| Compound | Symmetry | Method | Remark | Result |
|---|---|---|---|---|
| Cs2SrCaBi2 | P-4m2 | r2SCAN meta-GGA | - | r²SCAN energy gap without spin-orbit interaction 1.51 eV |
| HfTiMn2 | P4/mmm | r2SCAN meta-GGA | - | ratio of absorption cross-section to particle volume for a small sphere suspended in water at wavelengths of 400 to 700 nm 16 μm²/μm³; ratio of absorption cross-section to particle volume for a small sphere suspended in water at wavelengths of 700 to 1350 nm 9.9 μm²/μm³ |
| Nb11W | Immm | r2SCAN meta-GGA | - | mean Bader atomic volume of niobium 17.5 Å^3; mean Bader atomic volume of tungsten 21.3 Å^3 |
| Ba3Si5 | Cmcm | r2SCAN meta-GGA | - | shear elastic modulus 26.6 GPa; E 65.7 GPa; Poisson coefficient 0.23; mass density 4.09 g/cm^3; bulk modulus 41.0 GPa; universal elastic anisotropy (AU) 0.11 |
| KGdW2O8 | C2/c | r2SCAN meta-GGA | - | average spin moment per Gd atom including induced moments 7 μB |
| Hf3GeN2 | P63/mmc | r2SCAN meta-GGA | metallic, and in good metals electrons carry most of the heat | Pugh ratio (K/G) 1.85; longitudinal sound velocity 5.31 km/s; vt 2.97 km/s; mean sound velocity vm 3.31 km/s; T_Debye 410 K; κ_min 1.1 W/(m·K) |
| CuSiO3 | Pmma | r2SCAN+rVV10 | - | in-plane me* 7.8 mₑ; electron DOS effective mass 9.8 mₑ; effective density of states in the conduction band at 300 K 7.7e+20 cm⁻³; separation between the lowest conduction band and the next one of the same spin 0.00 eV; hole effective mass mp* 8.8 mₑ; in-plane hole effective mass m*h,∥ 6.1 mₑ |
| Ag2ThF6 | Immm | r2SCAN shifted to the HSE06 gap | - | na(589 nm) 1.61; refractive index along the b axis at 589 nm 1.62; index of refraction along c at a wavelength of 589 nm 1.63 |